We ran PET-MAD-S 1.6+D3(BJ) (machine-learned potential) on AlBNP (space group P-6m2, #187) (external pressure of 2 GPa) and found that its V/N is 14.4 Å³/atom.

We ran DFT-r2SCAN on GeSi2O6 (space group C222, #21) and found that its longest center-to-vertex distance in the Si coordination polyhedron is 1.612 Å.

When RuNbN2 (space group P3m1) (at 3 GPa) is calculated with DFT-PBE, the electronic density of states near the Fermi level (within about 0.2 eV) is 0.392 states/eV per atom and the ⟨v_F⟩ is 5.308 10⁵ m/s.

When ZrMo3Fe3Si6 (space group Cmm2) (at 10 GPa) is calculated with DFT-PBE (remark: not the ground state), the cell length a is 5.021 Å, the lattice parameter b is 8.867 Å, the c is 8.007 Å, the ρ is 6.663 g/cm3, the ⟨d_NN⟩ is 2.470 Å and the minimum distance from Fe to its nearest neighbors is 2.422 Å.

We ran DFT-PBE on L12 HfRh3 (external pressure of 5 GPa) and found that its electronic density of states near the Fermi level (within about 0.2 eV) is 0.827 states/eV per atom and its ⟨v_F⟩ is 4.531 10⁵ m/s.

We ran PET-OMat-S (machine-learned potential) on ordered Hf0.25Zr0.75O2 (space group Amm2, #38) and found that its V/N is 11.5 Å³/atom.

When CdAl4 (space group R-3m) (+1% uniaxial strain along [11-20]) is calculated with SevenNet-l3i5 (machine-learned potential), the V/N is 18.4 Å³/atom.

We ran DFT-PBE on ordered Hf0.25Zr0.25Ti0.5Si2 (space group Cm, #8) (biaxially strained by +2.4% in the (001) plane) and found that its cell length a is 7.406 Å, its lattice parameter b is 7.421 Å, its c is 7.212 Å, its ρ is 5.116 g/cm3, its ⟨d_NN⟩ is 2.585 Å and its minimum distance from Si to its nearest neighbors is 2.441 Å.

We ran DFT-PBEsol on RbPbIClBr (space group Pmmm, #47) and found that its m_e* is 0.15 m_0.

When Ca2Sn (space group P63/mmc) is calculated with DFT-PBE, the formation energy per atom is -0.69 eV/atom.

We ran TPSS on CoPd2Pt (space group Cm) and found that its electronic density of states near the Fermi level (within about 0.2 eV) is 1.065 states/eV per atom, its ⟨v_F⟩ is 3.072 10⁵ m/s, its electron spin polarization in an energy window around E_F is -53.00 % and its maximum spin magnetic moment on a single atom is 2.088 Bohr magnetons.

We ran MACE-MPA-0 (machine-learned potential) on Ag6InSn (space group P4/mmm) (-1.5% biaxial strain in the (001) plane) and found that its V/N is 19.1 Å³/atom.

We ran SevenNet-l3i5 (machine-learned potential) on ordered Sn0.5Si0.5C (space group P3m1, #156) and found that its lowest optical-branch frequency at the BZ center (negative for an imaginary mode) is 85.89 cm⁻¹.

We ran DFT-PBE on ordered AlP0.875As0.125 (space group R3m, #160) (biaxially strained by +1.5% in the (0001) plane) and found that its m_e* is 0.34 m_0.

We ran HSE06@PBE on KSrLaWO6 (space group F-43m, #216) and found that its calculated bandgap energy is 4.25 eV.

We ran DFT-r2SCAN on CuZnVO4 (space group P4_122, #91) and found that its calculated gap between occupied and unoccupied bands at the sampled k-points (may overestimate the band gap, reported as 0 below 0.1 eV) is 0.00 eV.